Calculated properties

NdCoGa5 [P4/mmm] by DFT-r2SCAN (remark: 4f levels left out) → calculated energy gap 0.0 eV
Al2 Ca1 F2 O8 P2 [C2] by r²SCAN+U → B0 115 GPa
Mn2 Ni1 Te4 [Fd-3m] by DFT-r2SCAN → intermediate principal plasma energy normalized to the largest 1, planar-surface αs 51 %, visible light transmittance of a film 10 nm thick 37 %, LSPR quality factor −ε′/ε″ (λ = 532 nm) 0.00, R(532 nm) 44 %, absolute reflectance anisotropy between polarizations at 532 nm 0 points
Ba2 Zn1 [I4/mmm] by r²SCAN with the coupling to phonons → γ (r2SCAN, with SOC correction if any) 12.02 mJ/(mol K²)
Ti5Sn2 [C2/m], (001) surface by DFT-r2SCAN → WF 3.0 eV
Bi1 Ca1 O5 Ta1(10-1) surface [P2_1] by DFT-r2SCAN → surface formation energy 0.7 J/m^2
Cd2 Mg1 Te4 Zn1 [I-4], temperature: 300, mass of: Cd, mass: 24.3 by Boltzmann equation in r²SCAN+rVV10, with Cd's mass set to 24.3 → wave-like tunneling fraction of the lattice thermal conductivity at 300 K from the Boltzmann transport equation in r2SCAN with the mass of one element altered 1.21 %, four-phonon scattering fraction for heat-carrying modes at 300 K from the Boltzmann transport equation with r2SCAN and an altered atomic mass for one element 23.1 %, phonon MFP at 50% κL accumulation at 300 K from the r2SCAN BTE with the atomic mass of one element modified 231.8 nm, κph,a (300 K, r2SCAN BTE, modified mass for one atomic species) 8.43 W/mK, phonon thermal conductivity along the b axis at T = 300 K from r²SCAN Boltzmann transport calculations with the mass of one atomic species modified 8.43 W/mK, lattice thermal conductivity along the c axis at 300 K (BTE, r2SCAN, one element's mass modified) 7.95 W/mK
In1 Ni2 Si4 Y4 [C2/m] by r²SCAN, from the optical spectrum → Drude plasma energy ħω_p 2.49 eV
Hf2IrN2 [I4/mmm] by DFT-r2SCAN → heat of formation -1.6 eV per atom
N2 S4 [P4_2nm] by DFT-HSE06 → valence band complexity factor Nv*K* from HSE06 1.6, HSE06 hole effective mass along the lightest direction 7.77 m₀, largest eigenvalue of the HSE06 hole effective mass tensor 16.21 m₀, smallest HSE06 direct gap between the top two valence bands near the band edge 0.00 eV, assured valence-band Fermi surface complexity factor Nv*K* from HSE06 1.6, assured valence-band density of states effective mass at the HSE06 level 11.66 m₀
L12 MnZn3(111) surface by DFT-r2SCAN → WF 4.5 eV
wolframite InTaO4 [P2/c] by DFT-HSE06 → heat of formation -2.4 eV per atom
Hf1 O6 V2 [Pbcn], temperature: 300, mass of: Hf, mass: 50.9 by Boltzmann equation in the hybrid HSE06, with Hf's mass set to 50.9 (remark: without scattering by spins) → lattice thermal conductivity along the b axis at 300 K from the Boltzmann transport equation in HSE06 with the atomic mass of one element changed 4.03 W/mK, κ_lat,c (300 K, BTE, HSE06, mass substitution on one element) 4.83 W/mK
Pd2 Sr3 [I4/mmm] by r²SCAN+rVV10 → net transport spin polarization along the majority-spin direction 0.00 %, r.m.s. velocity on the Fermi surface 5.06 10⁵ m/s, lowest Drude plasma frequency in any crystal direction 3.12 eV, ρλ figure of merit 28.2 10⁻¹⁶ Ω m², ρλ along the best axis 27.8 10⁻¹⁶ Ω m², resistivity times electron mean free path along the axis where the product is largest 29.0 10⁻¹⁶ Ω m²
B1 Cu2 Ga1 S4 [I-4], temperature: 600, bands: hse06, carriers: holes, doping: 19 by strained cells' stresses (r²SCAN+rVV10) → longitudinal elastic modulus (AMSET input) 172 GPa
Al2 Ca1 O7 Sb2 [R-3], temperature: 300 by Boltzmann equation in r²SCAN → average lattice thermal conductivity at 300 K from the Boltzmann transport equation with r2SCAN 6.09 W/mK, smallest principal value of the lattice thermal conductivity tensor at 300 K from the Boltzmann transport equation with r²SCAN 4.21 W/mK, r2SCAN Boltzmann-transport lattice thermal conductivity anisotropy (highest/lowest direction) at 300 K 1.67, average phonon linewidth-to-frequency ratio at 300 K from the Boltzmann transport equation with r2SCAN 1.60 %, wave-like tunneling fraction of the lattice thermal conductivity at 300 K from the Boltzmann transport equation with r2SCAN 3.14 %
Al1 C1 O1 Y1 [R-3m] by a fit to the RPA's screening (on r²SCAN's bands) → screening wave vector 1.38 Å⁻¹
Dy2 Ga3 Pd1(31-2) surface [Cm] by DFT-r2SCAN → surface formation energy 1.2 J/m^2
Ba5Al9 [R-3m] by DFT-r2SCAN → B0 39 GPa
Al4 Ce1 Cu4 Ga4 [I4/mmm] by DFT-r2SCAN (remark: the magnetic order is undecided) → net spin moment 0.0 Bohr magnetons per atom
B2 O6 Sc1 Y1 [R-3] by DD-r²SCANH with spin-orbit coupling → lowest direct band-to-band transition energy minus band gap in DD-r2SCANH 0.00 eV
Fe3 Ir1 Sc2 [R-3m] by r²SCAN+DMFT at 600 K with a fixed double counting, paramagnetic, from the conductivity under 0.5 eV → ħω_p (DMFT, σ(ω) integrated from 0 to 0.5 eV) 4.17 eV
Be4 Cd1 Te5 [I-4] by r²SCAN+rVV10 → mass density 5.34 g/cm^3, energy above the convex hull of competing phases 23 meV/atom, cohesive energy of the solid 3.39 eV per atom
In2 O5 Ti1 [Pnma] by DFT-r2SCAN → lattice thermal conductivity along the most conductive direction at 300 K (r2SCAN) 5.90 W/mK